First-principles data

## Mg2CuGaSe4 (space group I-42m)
HSE06 results
calculated band gap: 2.23 eV

## tetragonal Zr<sub>2</sub>MoRh (space group P4/mmm, no. 123), on the lattice of Zr2MoAg
HISS results
density of states within about 0.2 eV of the Fermi level: 0.680 states/eV per atom
mean Fermi velocity: 3.983 10⁵ m/s